Calculated properties

When electrons in Au2B2SeS3 in C2 is calculated with r2SCAN+SOC, the peak thermoelectric power factor per relaxation time at 300 K is 13 ×10¹⁰ W/(m K² s), the peak thermoelectric power factor per relaxation time at 600 K is 41 ×10¹⁰ W/(m K² s) and the peak thermoelectric power factor per relaxation time at 900 K is 67 ×10¹⁰ W/(m K² s).

We ran HSE06+SOC on electrons in Ba2YNbO6 in Fm-3m and found that its peak thermoelectric power factor per relaxation time at 300 K is 36 ×10¹⁰ W/(m K² s), its peak thermoelectric power factor per relaxation time at 600 K is 73 ×10¹⁰ W/(m K² s) and its peak thermoelectric power factor per relaxation time at 900 K is 110 ×10¹⁰ W/(m K² s).

We ran r2SCAN+SOC on free carriers (electrons) in calcium pyrotantalate (Ca$_2$Ta$_2$O$_7$) in Cmc2$_1$ and found that its peak thermoelectric power factor per relaxation time at 300 K is 4.3 ×10¹⁰ W/(m K² s), its peak thermoelectric power factor per relaxation time at 600 K is 8.7 ×10¹⁰ W/(m K² s) and its peak thermoelectric power factor per relaxation time at 900 K is 13 ×10¹⁰ W/(m K² s).

We ran HSE06+SOC on free carriers (electrons) in AgVF$_6$ in P4$_2$/mcm (remark: The electrons are so heavy that they may hop rather than move in bands, which the calculation assumes) and found that its peak thermoelectric power factor per relaxation time at 300 K is 5.8 ×10¹⁰ W/(m K² s), its peak thermoelectric power factor per relaxation time at 600 K is 4.4 ×10¹⁰ W/(m K² s) and its peak thermoelectric power factor per relaxation time at 900 K is 3.4 ×10¹⁰ W/(m K² s).